Computed values

[SevenNet-0 (machine-learned potential)] Ga₂ZnGeO₆ (R3): formation enthalpy = -1.71 eV atom⁻¹
[DFT-PBEsol] ZrInZn₂ (I4̄m2): electronic density of states near the Fermi level (within about 0.2 eV) = 0.758 states/eV per atom, mean Fermi velocity ⟨v_F⟩ = 4.399 10⁵ m/s, polycrystalline shear modulus in the Voigt-Reuss-Hill approximation = 26.92 GPa, Young's modulus E in the Hill approximation = 73.75 GPa, elastic constant C11 = 127.3 GPa, elastic constant C12 = 93.83 GPa